First-principles data

At the r²SCAN level, Al7N8Sc (No. 8) shows a high-frequency relative permittivity of 4.52, an ionic dielectric constant ε_ion of 4.43, a refractive index of 2.13, an optical anisotropy Δn of 0.040, a sub-bandgap reflectance of 0.130 and an electronic polarisability of 22.4 Å³ per formula unit.
At the HSE level, ClH3Li4O3 (No. 11) shows a high-frequency relative permittivity of 2.20, a refractive index of 1.48, an optical anisotropy Δn of 0.010, a sub-bandgap reflectance of 0.038 and an electronic polarisability of 8.24 Å³ per formula unit.
At the r²SCAN level, AsNa (No. 19) shows a high-frequency relative permittivity of 8.39, an ionic dielectric constant ε_ion of 5.48, a refractive index of 2.90, an optical anisotropy Δn of 0.550, a sub-bandgap reflectance of 0.237 and an electronic polarisability of 8.19 Å³ per formula unit.
According to HSE, calcium tartrate (No. 20) has a high-frequency relative permittivity of 2.62, a refractive index of 1.62, an optical anisotropy Δn of 0.150, a sub-bandgap reflectance of 0.056 and an electronic polarisability of 11.4 Å³ per formula unit.
At the HSE level, BaSr3O4 (Pm-3m) shows a high-frequency relative permittivity of 3.46, a refractive index of 1.86, an optical anisotropy Δn of 0.000, a sub-bandgap reflectance of 0.090 and an electronic polarisability of 15.7 Å³ per formula unit.
According to r²SCAN, C3La2N6 (No. 12) has a high-frequency relative permittivity of 4.20, an ionic dielectric constant ε_ion of 7.76, a refractive index of 2.05, an optical anisotropy Δn of 0.661, a sub-bandgap reflectance of 0.118 and an electronic polarisability of 20.3 Å³ per formula unit.
At the r²SCAN level, Mg2ZnSeS2 (Cmc21) shows a high-frequency relative permittivity of 4.44, an ionic dielectric constant ε_ion of 2.78, a refractive index of 2.11, an optical anisotropy Δn of 0.041, a sub-bandgap reflectance of 0.127 and an electronic polarisability of 17.4 Å³ per formula unit.
At the HSE level, Be(H2PO2)2 (P41212) shows a high-frequency relative permittivity of 2.41, a refractive index of 1.55, an optical anisotropy Δn of 0.018, a sub-bandgap reflectance of 0.047 and an electronic polarisability of 9.06 Å³ per formula unit.
At the r²SCAN and r²SCAN+rVV10 level, AgErP2Se6 (No. 163) shows a high-frequency relative permittivity of 6.92, an ionic dielectric constant ε_ion of 4.39, a refractive index of 2.63, an optical anisotropy Δn of 0.464, a sub-bandgap reflectance of 0.202 and an electronic polarisability of 39.9 Å³ per formula unit.
According to r²SCAN and r²SCAN+rVV10, In2Se3TeZn (No. 1) has a high-frequency relative permittivity of 7.39, an ionic dielectric constant ε_ion of 3.28, a refractive index of 2.72, an optical anisotropy Δn of 0.080, a sub-bandgap reflectance of 0.214 and an electronic polarisability of 32.4 Å³ per formula unit.
According to r²SCAN and HSE06, FeSe5Th2 (No. 15) has a high-frequency relative permittivity of 8.99, an ionic dielectric constant ε_ion of 14.4, a refractive index of 3.00, an optical anisotropy Δn of 0.107, a sub-bandgap reflectance of 0.250 and an electronic polarisability of 34.3 Å³ per formula unit.
According to HSE, BiF7Ge (No. 4) has a high-frequency relative permittivity of 2.46, a refractive index of 1.57, an optical anisotropy Δn of 0.015, a sub-bandgap reflectance of 0.049 and an electronic polarisability of 9.87 Å³ per formula unit.
At the r²SCAN and r²SCAN+rVV10 level, lithium guanidinate (No. 14) shows a high-frequency relative permittivity of 2.82, an ionic dielectric constant ε_ion of 1.70, a refractive index of 1.68, an optical anisotropy Δn of 0.098, a sub-bandgap reflectance of 0.064 and an electronic polarisability of 6.31 Å³ per formula unit.
According to HSE, Mg2O7S2 (No. 2) has a high-frequency relative permittivity of 2.40, a refractive index of 1.55, an optical anisotropy Δn of 0.083, a sub-bandgap reflectance of 0.047 and an electronic polarisability of 10.8 Å³ per formula unit.
According to r²SCAN, BCsNa2O3 (No. 59) has a high-frequency relative permittivity of 2.73, an ionic dielectric constant ε_ion of 4.47, a refractive index of 1.65, an optical anisotropy Δn of 0.036, a sub-bandgap reflectance of 0.061 and an electronic polarisability of 8.79 Å³ per formula unit.
According to r²SCAN and r²SCAN+rVV10, C16H6O8Pb2 (No. 12) has a high-frequency relative permittivity of 3.76, an ionic dielectric constant ε_ion of 4.04, a refractive index of 1.94, an optical anisotropy Δn of 0.467, a sub-bandgap reflectance of 0.102 and an electronic polarisability of 39.8 Å³ per formula unit.
At the r²SCAN level, GeS4Sc2 (No. 62) shows a high-frequency relative permittivity of 8.15, an ionic dielectric constant ε_ion of 38.4, a refractive index of 2.86, an optical anisotropy Δn of 0.172, a sub-bandgap reflectance of 0.232 and an electronic polarisability of 25.0 Å³ per formula unit.
According to r²SCAN, Ag2Mg2O6Te (No. 12) has a high-frequency relative permittivity of 3.65, an ionic dielectric constant ε_ion of 3.11, a refractive index of 1.91, an optical anisotropy Δn of 0.087, a sub-bandgap reflectance of 0.098 and an electronic polarisability of 17.0 Å³ per formula unit.
According to HSE, Y2MgCoO6 (P21/c) has a high-frequency relative permittivity of 4.92, a refractive index of 2.22, an optical anisotropy Δn of 0.042, a sub-bandgap reflectance of 0.143 and an electronic polarisability of 14.5 Å³ per formula unit.
According to HSE, Ag2AlCr2S6 (C2/m) has a high-frequency relative permittivity of 7.93, a refractive index of 2.82, an optical anisotropy Δn of 0.556, a sub-bandgap reflectance of 0.226 and an electronic polarisability of 37.3 Å³ per formula unit.
According to HSE, La2ThS5 (Pnma) has a high-frequency relative permittivity of 6.73, a refractive index of 2.59, an optical anisotropy Δn of 0.027, a sub-bandgap reflectance of 0.197 and an electronic polarisability of 30.6 Å³ per formula unit.
At the r²SCAN and r²SCAN+rVV10 level, BaGa2S2Te2 (No. 66) shows a high-frequency relative permittivity of 5.97, an ionic dielectric constant ε_ion of 4.62, a refractive index of 2.44, an optical anisotropy Δn of 0.501, a sub-bandgap reflectance of 0.176 and an electronic polarisability of 32.2 Å³ per formula unit.
According to HSE, BBrMg2N2 (No. 15) has a high-frequency relative permittivity of 3.45, a refractive index of 1.86, an optical anisotropy Δn of 0.192, a sub-bandgap reflectance of 0.090 and an electronic polarisability of 9.95 Å³ per formula unit.
At the HSE level, BiCaO3 (No. 146) shows a high-frequency relative permittivity of 4.38, a refractive index of 2.09, an optical anisotropy Δn of 0.215, a sub-bandgap reflectance of 0.125 and an electronic polarisability of 9.41 Å³ per formula unit.
According to r²SCAN, LuBi2O4Br (P4/mmm) has a high-frequency relative permittivity of 5.38, an ionic dielectric constant ε_ion of 17.6, a refractive index of 2.32, an optical anisotropy Δn of 0.140, a sub-bandgap reflectance of 0.158 and an electronic polarisability of 19.4 Å³ per formula unit.
According to r²SCAN+rVV10 and PBEsol, BaCuGdTe3 (No. 63) has a high-frequency relative permittivity of 9.91, an ionic dielectric constant ε_ion of 7.31, a refractive index of 3.15, an optical anisotropy Δn of 0.288, a sub-bandgap reflectance of 0.268 and an electronic polarisability of 33.4 Å³ per formula unit.
According to HSE, Ba2Ge5O18Si3 (No. 174) has a high-frequency relative permittivity of 2.85, a refractive index of 1.69, an optical anisotropy Δn of 0.016, a sub-bandgap reflectance of 0.066 and an electronic polarisability of 34.5 Å³ per formula unit.
At the HSE level, La3AsO6 (Cmc21) shows a high-frequency relative permittivity of 3.78, a refractive index of 1.94, an optical anisotropy Δn of 0.043, a sub-bandgap reflectance of 0.103 and an electronic polarisability of 19.5 Å³ per formula unit.
Experimentally, Ca3In2Si3O12 (Ia-3d) has a refractive index of 1.775 (at 589 nm). According to HSE, Ca3In2Si3O12 (Ia-3d) has a high-frequency relative permittivity of 3.12, a refractive index of 1.77, an optical anisotropy Δn of 0.000, a sub-bandgap reflectance of 0.077 and an electronic polarisability of 23.2 Å³ per formula unit.
According to HSE, AgHgO4V (No. 5) has a high-frequency relative permittivity of 4.52, a refractive index of 2.13, an optical anisotropy Δn of 0.109, a sub-bandgap reflectance of 0.130 and an electronic polarisability of 12.8 Å³ per formula unit.
According to r²SCAN and HSE06, BaPdF5 (C2/c) has a high-frequency relative permittivity of 3.36, an ionic dielectric constant ε_ion of 5.31, a refractive index of 1.83, an optical anisotropy Δn of 0.535, a sub-bandgap reflectance of 0.087 and an electronic polarisability of 10.8 Å³ per formula unit.
According to HSE, Pt2SSe (No. 115) has a high-frequency relative permittivity of 10.9, a refractive index of 3.30, an optical anisotropy Δn of 0.607, a sub-bandgap reflectance of 0.286 and an electronic polarisability of 14.7 Å³ per formula unit.